compound & space group & functional & remark & enthalpy of mixing ΔH$_{mix}$ from the P1 end members HgGa$_{2}$Te$_{2}$Se$_{2}$ and HgAl$_{2}$Te$_{2}$Se$_{2}$ [meV/atom] \\
\hline
HgAlGaTe$_{2}$Se$_{2}$ & P1, #1 & SCAN & doubtful: it includes the strain energy of another functional's geometry & 2.671 \\